Calculations on substitutional carbon on the silicon site neighboring substitutional tin on the silicon site in alpha-quartz silicon dioxide (charge +1, spin 1/2, about C1 symmetry, nucleus: Si with 4 O at 1.61 to 1.62 Å, 4.22 Å from the atom with the most spin) with HSE yield a Voronoi spin population of the atom of 0.000 electrons. Calculations on the reaction [C5H7O2]* + Mo(C6H6)2 → [C5H7O2]Mo(C6H6)* + C6H6 at a full inhibitor layer of acetylacetone (enol) (bound by Hacac + NH2* → C5H7O2* + NH3; 3.4 per nm²), less one molecule per cell, on amorphous Si3N4 with surface densities of 4.3 NH2 and 4.3 NH per nm² (surface cell area 1.16 nm², p = 10 Pa) with transition-state theory on r²SCAN+rVV10 (remark: not checked against measurements; a structure isn't fully relaxed; from a constrained structure, not a true saddle; its edge-sharing tetrahedra may be unusually reactive; one patch of a glass that a learned potential made; the slab has a lower form; with estimated vibrations) yield a log10 of the fraction of impinging molecules that react at 250 °C of -10.8. With rev-vdW-DF2//r²SCAN+rVV10, we obtain for trimethylaluminum, Al(CH3)3, on Ge(111) with a single Cl atop each top-layer Ge (undissociated, 0.80 molecules/nm²) (remark: not checked against measurements) a binding energy relative to ½ Al2Me6(g) (negative = more stable than the free dimer) of 0.11 eV. Calculations on an isolated pair of neutral Al and Si atoms (lowest electronic state found, spin-unrestricted) with scalar-relativistic LDA (remark: unlike r2SCAN's) yield a number of excess majority-spin electrons at a distance of 0.15 Å of 3. With harmonic transition-state theory on optB88-vdW//rev-vdW-DF2, we obtain for AlF3* → AlF2* + F* on Mo(110) (remark: the same calculation in rev-vdW-DF2 missed its lab check on barriers) a decadic logarithm of the forward rate coefficient in s⁻¹ at 200 °C of 7.5, a decadic logarithm of the forward rate coefficient in s⁻¹ at 300 °C of 8.5, a decadic logarithm of the forward rate coefficient in s⁻¹ at 400 °C of 9.2, a base-10 logarithm of the per-site reverse rate constant in s⁻¹ at 300 °C and unit coverages of 11.8 and a reactive sticking coefficient at 300 °C (log10) of 0.0. Calculations on an isolated pair of neutral P and Zn atoms (lowest electronic state found, spin-unrestricted) with scalar-relativistic r²SCAN yield a ⟨S²⟩(R = 0.5 Å) of 0.76, a ⟨S²⟩(R = 0.6 Å) of 0.75, a ⟨S²⟩(R = 0.7 Å) of 0.76, a ⟨S²⟩(R = 0.8 Å) of 0.76, a ⟨S²⟩(R = 0.9 Å) of 0.76 and a ⟨S²⟩(R = 1 Å) of 0.76. With HSE06 on r²SCAN geometries, we obtain for an O atom (bonded to 2 In and 2 Zn at 1.99 to 2.18 Å) in amorphous In-Ga-Zn-O (In:Ga:Zn = 2:1:1) (undefected host, quenched structure no. 5) (remark: such values missed their lab check; a learned potential made the glass) a ¹⁷O QCC (C_Q) of -1.72 MHz. With CCSD(T)//ωB97X-D3(BJ), we obtain for gaseous BMe2(NH3) (name: amminedimethylboron) (remark: not checked against measurements) a vertical ionization energy of 5.48 eV and an ionization energy (adiabatic) of 4.59 eV.